DFT results

| crystal | space group | case | method | remark | result |
|---|---|---|---|---|---|
| Mg6GeO8 | Fm-3m, no. 225 | +1.6% (001) biaxial strain | r²SCAN+rVV10 | doubtful | hole mass (harmonic mean over directions) 1.302 m_e |
| ordered CdTe0.5S0.25Se0.25 | Cm, no. 8 | - | PBEsol | - | hole mass (harmonic mean over directions) 0.173 m_e |
| alpha-cristobalite silica | P41212, no. 92 | shear strain of +4.5% between the [001] and [100] directions | r2SCAN | doubtful: two programs disagree under PBEsol | hole mass (harmonic mean over directions) 1.925 m_e |
| ordered Mg0.75Cd0.25F2 | Cmmm, no. 65 | (100)-plane biaxial strain: +3%, cell clamped out of plane | LDA | doubtful | hole mass (harmonic mean over directions) 1.595 m_e |
| ordered In0.5Ga0.5P | P3m1, no. 156 | (0001)-plane biaxial strain: +3%, cell clamped out of plane | PBEsol | doubtful: the gap is so narrow that the bands may be inverted | hole mass (harmonic mean over directions) 0.159 m_e |
| C18H12N4 | P-1 | at 1 GPa | HSE06+D3(BJ) | doubtful | hole mass (harmonic mean over directions) 0.627 m_e |
| BaPbSn2O6 | Pmm2, no. 25 | -1.5% (010) biaxial strain | PBEsol | doubtful | hole mass (harmonic mean over directions) 1.328 m_e |
| ordered ZnP0.5As1.5 | Cmc21, no. 36 | - | LDA | doubtful: the gap is so narrow that the bands may be inverted | hole mass (harmonic mean over directions) 0.092 m_e |
| strontium pyrotantalate | Cmcm, no. 63 | - | r2SCAN | doubtful | hole mass (harmonic mean over directions) 1.841 m_e |
| KBaAgHfS4 | P-42c, no. 112 | - | r2SCAN | - | hole mass (harmonic mean over directions) 1.557 m_e; median energy of the optical transitions 5.967 eV |
| Cs2Li4MoO6 | P-3m1, no. 164 | - | PBEsol | - | hole mass (harmonic mean over directions) 1.983 m_e |
| ordered Ba0.75Sr0.25PdTe | C2, no. 5 | -0.75% (010) biaxial strain | PBEsol | doubtful: the gap is so narrow that the bands may be inverted | hole mass (harmonic mean over directions) 0.400 m_e |
| potassium manganese chloride | Pm-3m, no. 221 | -1% (111) biaxial strain | r²SCAN+rVV10 | doubtful | hole mass (harmonic mean over directions) 1.226 m_e |
| ordered Mg0.5Zn0.5O | Cm, no. 8 | -1.6% (001) biaxial strain | PBEsol+D3 | doubtful | hole mass (harmonic mean over directions) 0.902 m_e |
| Ag2AlGaS4 | I-4 | - | r2SCAN | - | hole mass (harmonic mean over directions) 0.759 m_e |
| ordered KTa0.5Nb0.5O3 | Cm, no. 8 | uniaxial strain ε = +1% along [001] | TASK | doubtful | hole mass (harmonic mean over directions) 1.666 m_e |
| CsSrSb | P63/mmc | - | r2SCAN | - | hole mass (harmonic mean over directions) 0.187 m_e; shear modulus (Hill average) 17.30 GPa; Young's modulus (Hill average) 42.02 GPa; elastic constant C11 49.23 GPa; elastic constant C12 17.51 GPa |
| xenon | Im-3m, no. 229 | at 2 gigapascals | optB86b-vdW | doubtful | hole mass (harmonic mean over directions) 0.936 m_e |
| Li7TaO6 | R3, no. 146 | shear strain of +1.5% between the [11-20] and [1-100] directions | vdW-DF-C09 | - | hole mass (harmonic mean over directions) 1.169 m_e; energy relative to the unstrained cell 0.320 meV/atom; shear stress 0.730 GPa |
| Au2HgSiSe4 | Pmn21 | - | EV93 | doubtful | hole mass (harmonic mean over directions) 0.730 m_e |
| ordered Sr0.8Ca0.2S | I4/mmm, no. 139 | - | r2SCAN | - | hole mass (harmonic mean over directions) 0.562 m_e; shear modulus (Hill average) 36.23 GPa; Young's modulus (Hill average) 88.74 GPa; elastic constant C11 99.25 GPa; elastic constant C12 42.13 GPa |
| MgB2SiN4 | I-42m, no. 121 | - | mBJ | doubtful | hole mass (harmonic mean over directions) 1.859 m_e |
| La2PbI2 | R-3m, no. 166 | +0.5% (001) biaxial strain | rev-vdW-DF2 | doubtful: the gap is so narrow that the bands may be inverted | hole mass (harmonic mean over directions) 0.614 m_e |
| Pb2SnS3 | Amm2 | -1.5% uniaxial strain along [001] | r²SCAN+rVV10 | - | hole mass (harmonic mean over directions) 0.232 m_e; energy relative to the unstrained cell 1.117 meV/atom; uniaxial stress, positive in tension -0.919 GPa |
| ordered In0.125Ga0.875Se0.875S0.125 | P3m1, no. 156 | at 6 gigapascals | r²SCAN+D3(BJ) | - | hole mass (harmonic mean over directions) 0.284 m_e |
| AgCdSbS4 | C2 | C2 order | PBEsol | doubtful | hole mass (harmonic mean over directions) 1.841 m_e |
| Sn3SiO8 | I-42m | - | vdW-DF2 | doubtful | hole mass (harmonic mean over directions) 5.043 m_e |
| CsLiGeF6 | P312, no. 149 | - | PBEsol | doubtful | hole mass (harmonic mean over directions) 3.316 m_e |
| RbMgLiTe2 | I-4m2, no. 119 | - | TM | - | hole mass (harmonic mean over directions) 0.791 m_e |
| AgCuBrI | P3m1, no. 156 | - | r2SCAN | - | hole mass (harmonic mean over directions) 0.603 m_e |
| R-niobium pentoxide | - | -2% (010) biaxial strain | TASK | - | hole mass (harmonic mean over directions) 1.942 m_e |
| SrMg3SnN4 | Cm | - | WC | doubtful | hole mass (harmonic mean over directions) 1.119 m_e |